Computed values

We ran r2SCAN on hexagonal Cu₄Zr₃Si₂ (#189) and found that its intermediate-to-maximum principal plasma frequency ratio is 0.87, its solar absorptance of a flat surface is 47 %, its visible light transmittance of a film 10 nm thick is 19 %, its LSPR quality factor −ε′/ε″ (λ = 633 nm) is 0.00, its reflectance R at λ = 633 nm is 53 % and its polarization contrast in reflectance at 633 nm is 5 points. We ran r2SCAN on cubic Ru₃Ge₇ (#229) and found that its intermediate-to-maximum principal plasma frequency ratio is 1, its solar absorptance of a flat surface is 48 %, its visible light transmittance of a film 200 nm thick is 0.00 %, its LSPR quality factor −ε′/ε″ (λ = 555 nm) is 0.00, its reflectance R at λ = 555 nm is 37 % and its polarization contrast in reflectance at 555 nm is 0 points. We ran r2SCAN on rhombohedral VTi₃C₄ (#166) and found that its intermediate-to-maximum principal plasma frequency ratio is 1, its solar absorptance of a flat surface is 49 %, its visible light transmittance of a film 200 nm thick is 0.00 %, its LSPR quality factor −ε′/ε″ (λ = 555 nm) is 0.00, its reflectance R at λ = 555 nm is 48 % and its polarization contrast in reflectance at 555 nm is 0 points. We ran r²SCAN+rVV10 on tetragonal NiNb₄Ge (#124) and found that its intermediate-to-maximum principal plasma frequency ratio is 0.65, its solar absorptance of a flat surface is 40 %, its visible light transmittance of a film 10 nm thick is 17 %, its LSPR quality factor −ε′/ε″ (λ = 633 nm) is 0.00, its reflectance R at λ = 633 nm is 60 % and its polarization contrast in reflectance at 633 nm is 0 points. We ran r2SCAN on YAu2Si2 (I4/mmm) and found that its intermediate-to-maximum principal plasma frequency ratio is 1, its solar absorptance of a flat surface is 45 %, its visible light transmittance of a film 10 nm thick is 24 %, its LSPR quality factor −ε′/ε″ (λ = 633 nm) is 0.00, its reflectance R at λ = 633 nm is 47 % and its polarization contrast in reflectance at 633 nm is 5 points. We ran r2SCAN on tetragonal W₃B₂ (#127) and found that its intermediate-to-maximum principal plasma frequency ratio is 1, its solar absorptance of a flat surface is 32 %, its visible light transmittance of a film 200 nm thick is 0.00 %, its LSPR quality factor −ε′/ε″ (λ = 555 nm) is 0.47, its reflectance R at λ = 555 nm is 63 % and its polarization contrast in reflectance at 555 nm is 4 points. We ran r2SCAN on Rh2IrTe6 (C2/m) and found that its intermediate-to-maximum principal plasma frequency ratio is 0.99, its solar absorptance of a flat surface is 48 %, its visible light transmittance of a film 10 nm thick is 18 %, its LSPR quality factor −ε′/ε″ (λ = 633 nm) is 0.00, its reflectance R at λ = 633 nm is 53 % and its polarization contrast in reflectance at 633 nm is 6 points. We ran r2SCAN on monoclinic FeMnB₂ (#11) and found that its intermediate-to-maximum principal plasma frequency ratio is 0.85, its solar absorptance of a flat surface is 43 %, its visible light transmittance of a film 10 nm thick is 24 %, its LSPR quality factor −ε′/ε″ (λ = 633 nm) is 0.03, its reflectance R at λ = 633 nm is 55 % and its polarization contrast in reflectance at 633 nm is 11 points. We ran r2SCAN on tetragonal W₈Ti (#139) and found that its intermediate-to-maximum principal plasma frequency ratio is 0.98, its solar absorptance of a flat surface is 38 %, its visible light transmittance of a film 10 nm thick is 20 %, its LSPR quality factor −ε′/ε″ (λ = 633 nm) is 0.06, its reflectance R at λ = 633 nm is 58 % and its polarization contrast in reflectance at 633 nm is 2 points. When Sc12Ni6Bi (Im-3) is calculated with r2SCAN, the intermediate-to-maximum principal plasma frequency ratio is 1, the solar absorptance of a flat surface is 45 %, the visible light transmittance of a film 10 nm thick is 23 %, the LSPR quality factor −ε′/ε″ (λ = 633 nm) is 0.00, the reflectance R at λ = 633 nm is 51 % and the polarization contrast in reflectance at 633 nm is 0 points. We ran r2SCAN on tetragonal ZnNi₃La₂Si₄ (#115) and found that its intermediate-to-maximum principal plasma frequency ratio is 0.87, its solar absorptance of a flat surface is 47 %, its visible light transmittance of a film 10 nm thick is 32 %, its LSPR quality factor −ε′/ε″ (λ = 633 nm) is 0.00, its reflectance R at λ = 633 nm is 45 % and its polarization contrast in reflectance at 633 nm is 2 points. We ran r2SCAN on cubic Ru₃Si₇ (#229) and found that its intermediate-to-maximum principal plasma frequency ratio is 1, its solar absorptance of a flat surface is 49 %, its visible light transmittance of a film 200 nm thick is 0.00 %, its LSPR quality factor −ε′/ε″ (λ = 555 nm) is 0.00, its reflectance R at λ = 555 nm is 27 % and its polarization contrast in reflectance at 555 nm is 0 points. When tetragonal GaPt₂Mg₄Ge (#115) is calculated with r2SCAN, the intermediate-to-maximum principal plasma frequency ratio is 1, the solar absorptance of a flat surface is 41 %, the visible light transmittance of a film 10 nm thick is 20 %, the LSPR quality factor −ε′/ε″ (λ = 633 nm) is 0.00, the reflectance R at λ = 633 nm is 55 % and the polarization contrast in reflectance at 633 nm is 11 points. We ran r²SCAN+rVV10 on trigonal In₂Bi₂S₅ (#164) (remark: only rough, in a semimetal) and found that its intermediate-to-maximum principal plasma frequency ratio is 1. We ran r2SCAN on monoclinic Rh₂Th₅ (#15) and found that its intermediate-to-maximum principal plasma frequency ratio is 0.88, its solar absorptance of a flat surface is 30 %, its visible light transmittance of a film 200 nm thick is 0.00 %, its LSPR quality factor −ε′/ε″ (λ = 555 nm) is 0.62, its reflectance R at λ = 555 nm is 67 % and its polarization contrast in reflectance at 555 nm is 4 points. When tetragonal SnLaO (#129) is calculated with r2SCAN, the intermediate-to-maximum principal plasma frequency ratio is 1, the solar absorptance of a flat surface is 49 %, the visible light transmittance of a film 10 nm thick is 42 %, the LSPR quality factor −ε′/ε″ (λ = 633 nm) is 0.04, the reflectance R at λ = 633 nm is 50 % and the polarization contrast in reflectance at 633 nm is 28 points.